crystal  symmetry  case  method  remark  result
an α-In2Se3-type monolayer of In2SSe2 (S-In-Se-In-Se from the bottom)  -  the polar form is the one with its fourfold metal below, in the reversed form with its fourfold metal above, on the polar form's lattice  HSE06 on r²SCAN+rVV10 geometries  not checked against measurements; rough at this method's coarser settings  energy relative to the polar phase 9.10 meV per 5-atom cell
a single Ni adatom on monolayer 1T-ZrS2  -  -  transition-state theory on PBEsol with r²SCAN+rVV10's prefactor  the same calculation in r2SCAN+rVV10 missed its lab check on barriers  hopping rate per path in the easiest direction at 25 °C 3.9e-08 s⁻¹; hopping rate per path in the easiest direction at 100 °C 0.00042 s⁻¹; hopping rate per path in the easiest direction at 250 °C 16 s⁻¹; hopping rate per path in the easiest direction at 400 °C 5800 s⁻¹
reaction of the F⁻ anion with Si(OH)2F–OSi(OH)3 (model compound for SiO2) that cleaves the Si–O linkage in water  -  no additional explicit waters, 1 M etchant, associative pathway  DLPNO-CCSD(T)/CBS//B3LYP-D4 plus ωB97M-V/SMD solvation  this method missed its lab check; the change with temperature is unreliable; with so few waters the barrier may be far off  lg(k/s⁻¹) per bond from Eyring theory at 80 °C and c(etchant) = 1 mol/L 3.0
the gas-phase dissociation MoCl5(hmds) → MoCl5 + hmds  -  hmds: bis(trimethylsilyl)amido  B2GP-PLYP-D3(BJ)//ωB97X-D3(BJ)  not checked against measurements; the double hybrid and the other functionals disagree  BDE(0 K) 2.16 eV
α-cristobalite SiO2(101) with a single-silanol density of 4.9 nm⁻²  -  band of the O-H stretch of weakly hydrogen-bonded OH bonded to Si (the higher in wavenumber of 2 such; one mode per cell) at the reacting site after the step O-Hf(C5H5)(OH)2* + H2O → O-Hf(OH)3* + CpH (earlier: HfCp(NMe2)3 binds at O-H and loses NMe2 as HNMe2, then H2O replaces the grafted group's NMe2 with OH, releasing HNMe2 (twice)), cell area 1.6 nm²  rev-vdW-DF2  such values missed their lab check in r2SCAN+rVV10; the product may have lower forms  harmonic frequency 3614 cm⁻¹
zinc oxide  -  lithium-for-zinc substitution next to a lithium-for-zinc substitution, charge -1, spin 1/2, about C1 symmetry, nucleus: Li with 4 O at 1.92 to 2.04 Å, part of the defect, 2.04 Å from the atom with the most spin  r²SCAN on HSE06 geometries  -  ⁷Li isotropic hyperfine coupling constant -2.86 MHz; lithium-7 axial hyperfine parameter (A∥ − a_iso)/2 1.92 MHz; e²qQ/h for ⁷Li -0.13 MHz; ∫(ρ↑ − ρ↓) dV over the atom's Voronoi cell -0.003 electrons
As vacancy in the interfacial region between Al2O3 and the In-terminated InAs(001) substrate  -  d = 2.0 Å from interface 1 on the InAs side, upper InAs (001) face with cation termination contacting Al2O3, 4×In coordination  HSE  one site in one model; one charge is only metastable; includes a wider rearrangement of the stack; the defect moves or rebonds away from this site; not converged with the cell's size; this method missed its lab check; includes rebonding  ε_vert(+2→+3) − E_VBM(InAs) -0.28 eV; E_relax after vertical transition (+2 → +3) 0.66 eV; mass-weighted atomic displacement on charge capture or emission, ΔQ (+3/+2) 10.6 amu^½ Å
amorphous In-Ga-Zn oxide (In:Ga:Zn = 4:1:1)  -  In atom (neighbours O at 2.08, 2.11, 2.11 and 2.24 Å; nearest metal Ga at 2.66 Å; 3.11 Å from the defect) at an O vacancy holding one H (charge 0; as H on metal; the missing O was bonded to 3 In; nearest metals In at 1.9 Å, In at 2.3 Å, In at 2.8 Å, In at 3.1 Å and Ga at 3.1 Å)  r²SCAN  a learned potential made the glass; the structure isn't a minimum in HSE06; this form is never the stable one in HSE06  l = 0 component of the spin population in the atom's PAW augmentation sphere 0.066 electrons; on-site p spin magnetisation within the PAW radius 0.049 electrons; atomic d spin population ρd within the PAW radius 0.013 electrons
polar orthorhombic hafnia  #29  indium-for-hafnium substitution, charge -2, spin 1/2, about C1 symmetry, nucleus: O with 3 Hf at 2.08 to 2.17 Å, 2.53 Å from the atom with the most spin  DD-PBE0 on HSE06 geometries  this charge is never the stable one; the electron may be partly the host's own; the sign means little, as η is near 1  e²qQ/h for ¹⁷O -1.31 MHz
an O vacancy near the interface of amorphous La2O3 on amorphous SiO2  -  1.8 Å into the amorphous La2O3 from interface 1  r²SCAN  one site in one model; shallow levels aren't counted; the defect moves or rebonds away from this site; a lower structure may be missing  preferred charge state for a Fermi level at the valence band top of amorphous La2O3 2 e; stable defect charge for the Fermi level at the bottom of the conduction band of amorphous La2O3 0.00 e
clean Mo(110) surface  -  N atom (bonded to 2 C and Si) of intact adsorbed SiH2(NMe2)2, surface coverage 0.89 nm⁻²  r²SCAN ΔSCF on r²SCAN+rVV10 geometries  not checked against measurements  core-level N 1s binding-energy shift (relative to N bonded to 2 C and Si in gaseous SiH2(NMe2)2, after adding the adsorbate-free surface's work function) -0.95 eV; initial-state part of the N 1s shift (relative to N bonded to 2 C and Si in gaseous SiH2(NMe2)2, after adding the adsorbate-free surface's work function) 1.28 eV; final-state (screening) part of the N 1s shift (relative to N bonded to 2 C and Si in gaseous SiH2(NMe2)2, after adding the adsorbate-free surface's work function) -2.23 eV
non-crystalline In–Ga–Zn oxide with [In]:[Ga]:[Zn] = 2:1:3  -  pristine, quenched model 5  LAK ΔSCF on r²SCAN geometries  such values missed their lab check; a learned potential made the glass  change in the mean O 1s − In 3d binding energy difference relative to crystalline In2O3 0.12 eV; Δ(ΔBE) vs. crystalline β-Ga2O3 (mean O 1s BE minus mean Ga 2p BE) -0.20 eV; change in the mean O 1s − Zn 2p binding energy difference relative to crystalline ZnO -0.36 eV